formula, theory, remark, "adsorption energy from the free atom, in one structure with a surface group's bond to H opened [eV]"
"isolated Zn adatom on monolayer-CH₃-covered Si(111), one CH₃ bonded to each top Si atom", DFT (PBEsol), the same calculation in r2SCAN+rVV10 missed its lab check on metal adatoms, 0.283